DFT results

compound & space group & experiment & functional & result \\
\hline
Fe$_{3}$Se$_{5}$S & P2/m, #10 & - & r²SCAN & ρ 6.86 g/cm³; E$_{coh}$ 3.60 eV per atom \\
Li15Lu16AuO32 & Cm & - & HSE & ρ 7.87 g/cm³; formation energy ΔE$_{cp}$ relative to the most competing phases 26 meV per atom \\
Pt$_{2}$InSbS$_{2}$ & P2$_{1}$, #4 & - & r²SCAN & ρ 9.78 g/cm³; E$_{coh}$ 4.27 eV per atom \\
(SeOCl$_{2}$)(PO$_{2}$Cl$_{3}$) & P1, #1 & - & r²SCAN+rVV10 & ρ 2.49 g/cm³; formation energy ΔE$_{cp}$ relative to the most competing phases 164 meV per atom; E$_{coh}$ 3.02 eV per atom \\
LiMg$_{2}$In & Fm$\bar{3}$m, #225 & - & r²SCAN & ρ 3.43 g/cm³; E$_{coh}$ 2.05 eV per atom; density of states at the Fermi energy 0.268 per eV per atom \\
Sc$_{2}$VIr$_{5}$B$_{2}$ & P4/mbm, #127 & - & GGA-PBE & ρ 13.70 g/cm³; formation energy ΔE$_{cp}$ relative to the most competing phases 22 meV per atom; E$_{coh}$ 7.04 eV per atom; density of states at the Fermi energy 0.47 per eV per atom \\
SrHgHf$_{2}$O$_{6}$ & R32, #155 & - & r²SCAN+rVV10 & ρ 9.29 g/cm³; formation energy ΔE$_{cp}$ relative to the most competing phases 55 meV per atom; E$_{coh}$ 6.38 eV per atom \\
Hf$_{4}$B$_{2}$O & P$\bar{3}$m1, #164 & - & r²SCAN & ρ 12.70 g/cm³; E$_{coh}$ 6.96 eV per atom; density of states at the Fermi energy 0.424 per eV per atom \\
CsCaCl3 & P63/mmc & CsCaCl3 (Pm-3m): density 2.9 g/cm³ & r²SCAN+rVV10 & ρ 2.96 g/cm³; formation energy ΔE$_{cp}$ relative to the most competing phases 13 meV per atom; E$_{coh}$ 4.06 eV per atom \\
RbBeSbF$_{6}$ & P2$_{1}$, #4 & - & r²SCAN & ρ 3.59 g/cm³; formation energy ΔE$_{cp}$ relative to the most competing phases 33 meV per atom; E$_{coh}$ 4.34 eV per atom \\
Mg(OH)Cl & P2$_{1}$/m, #11 & - & vdW-DF3-opt2 & ρ 2.28 g/cm³; formation energy ΔE$_{cp}$ relative to the most competing phases 6 meV per atom \\
MgFe$_{6}$Ge$_{6}$ & P6/mmm, #191 & density 7.3 g/cm³ & GGA-PBE & ρ 7.48 g/cm³; formation energy ΔE$_{cp}$ relative to the most competing phases -8 meV per atom; E$_{coh}$ 4.26 eV per atom; density of states at the Fermi energy 0.70 per eV per atom \\
HfBr$_{2}$F$_{2}$ & P4/mmm, #123 & - & r²SCAN+rVV10 & ρ 4.19 g/cm³; formation energy ΔE$_{cp}$ relative to the most competing phases 103 meV per atom; E$_{coh}$ 5.03 eV per atom \\
Sr$_{2}$Fe$_{3}$As$_{4}$ & P2/c, #13 & - & r²SCAN & ρ 5.46 g/cm³; E$_{coh}$ 3.88 eV per atom; density of states at the Fermi energy 0.123 per eV per atom \\
Sc$_{2}$ZrFe$_{6}$ & I4$_{1}$/amd, #141 & - & r²SCAN & ρ 6.49 g/cm³; formation energy ΔE$_{cp}$ relative to the most competing phases -3 meV per atom; E$_{coh}$ 4.84 eV per atom; density of states at the Fermi energy 0.22 per eV per atom \\
rhombohedral RuCrMn2O6 & R3 & - & r²SCAN+U & ρ 5.68 g/cm³; formation energy ΔE$_{cp}$ relative to the most competing phases 90 meV per atom \\